HSE predicts that ZnCaBa(110) surface (P4/nmm) (5.4 Å thick film) has a work function of 2.6 eV.

r²SCAN predicts that a slab model of the (100) surface of AlZn$_{2}$Cu$_{5}$ (~7 Å slab cut parallel to {110} of the tetragonal parent structure, with Ga occupying the outermost Al sites) has a work function of 4.4 eV.

HSE03 predicts that a 2D sheet of AgSeO3 (No. 11) (1 layer) has a work function of 6.1 eV.

r²SCAN+rVV10 gives Al$_{2}$NiNb(110) surface (P4/mmm) (4.0 Å thick film) a work function of 4.4 eV.

vdW-DF2 predicts that a slab model of the (11$\bar{2}$0) surface of ZnNiIrSr (~8 Å thick) (remark: doubtful) has a work function of 3.5 eV.

r²SCAN+SOC predicts that orthorhombic TiGdO$_{3}$(001) surface (8.0 Å thick film) (remark: doubtful: the cells may be in different spin or electronic states, so their differences needn't come from the stated change) has a work function of 2.7 eV.

GGA-PBEsol gives TaTiSb(100) surface (I4/mmm) (4.0 Å thick film) a work function of 4.3 eV.

r²SCAN predicts that Au$_{5}$Pt$_{4}$(110) surface (I4/mmm) (6.0 Å thick film) has a work function of 5.7 eV.

HISS gives In$_{5}$Sr(10$\bar{1}$0) surface (P6/mmm) (9.0 Å thick film) a work function of 3.9 eV.

v2-sregTM gives ZnIr$_{2}$Sc$_{3}$(101) surface (P4/mmm) (6.1 Å thick film) a work function of 3.6 eV.

r²SCAN gives a slab model of the (001) surface of AlY$_{3}$Se$_{2}$ (roughly 13 angstroms thick, using the ordered phase's crystallographic axes, outermost yttrium atoms replaced by scandium) a work function of 3.2 eV.

r²SCAN gives a slab model of the (110) surface of PdPt$_{8}$ (≈12-Å-thick layer, film plane {100} in the underlying cubic frame, outermost Pt exchanged for Ir) a work function of 5.8 eV.